Simulation summary

InGa4As4Sb (100) [Imm2], 6.2 Å thick film
functional: r2SCAN
surface energy: 0.67 J/m²

RuCo5Ni (11-20) [R3m], 6.3 Å thick film
functional: PET-OMat-S (machine-learned potential)
surface energy: 2.41 J/m²

cesium hexachlorocerate(IV) [P-3m1], (0001) face, 6.0 Å thick film
functional: HSE06
surface energy: 0.04 J/m²

Ni3P [Cmcm], (001) surface, 9.9 Å film
functional: PET-OMat-S (machine-learned potential)
surface energy: 1.95 J/m²

CuHgInTe3 (010) [Cm], 4.4 Å thick film
functional: PET-OMat-S (machine-learned potential)
surface energy: 0.18 J/m²

TiAlNb2C4 (010) [C2/m], 4.6 Å thick film
functional: PBEsol
surface energy: 3.51 J/m²

AgCd2GaSe4 (010) [Cm], 6.3 Å thick film
functional: HSE03
remark: doubtful: it includes the strain energy of another functional's geometry
surface energy: 0.25 J/m²

rock-salt YS [Fm-3m], (001) surface, 10.9 Å film
functional: HSE06
remark: doubtful: it includes the strain energy of another functional's geometry
surface energy: 0.64 J/m²

Li4IrO5 (001) [I4/m], 7.8 Å thick film
functional: PBEsol
surface energy: 0.81 J/m²

Ni2Ge3O8 (110) [C2/m], 14.6 Å thick film
functional: vdW-DF2
remark: doubtful: it includes the strain energy of another functional's geometry
surface energy: 1.15 J/m²

TaPd5Al4 (110) [P4/mmm], 4.2 Å thick film
functional: HSE06
remark: doubtful: it includes the strain energy of another functional's geometry
surface energy: 1.55 J/m²

La3PSe2 [Immm], (001) surface, 6.4 Å film
functional: LDA
remark: doubtful: it includes the strain energy of another functional's geometry
surface energy: 0.94 J/m²

CaLa2Zn (110) [P4mm], 7.7 Å thick film
functional: PET-MAD-S 1.6 (machine-learned potential)
surface energy: 0.71 J/m²

CsICl6 (11-20) [R-3m], 10.0 Å thick film
functional: LDA
surface energy: 0.10 J/m²

BeCdSSe [P3m1], (11-20) surface, 5.7 Å film
functional: PBEsol+D3(BJ)
remark: doubtful: it includes the strain energy of another functional's geometry
surface energy: 0.59 J/m²

Sc3Se2S (100) [Immm], 3.7 Å thick film
functional: PBEsol
surface energy: 0.94 J/m²